Calculated properties

r²SCAN+rVV10 predicts that NbRhCo4 (F-43m) has a volume of 12.3 Å³/atom.

TM gives Al3Ga2As5 (No. 44) a volume of 22.6 Å³/atom.

r²SCAN+rVV10 gives Al2SiGeTe6 (Cm) a volume of 29.6 Å³/atom.

DFT (PBEsol) gives La3MoO6 (No. 148) (remark: not the ground state) a volume of 15.7 Å³/atom.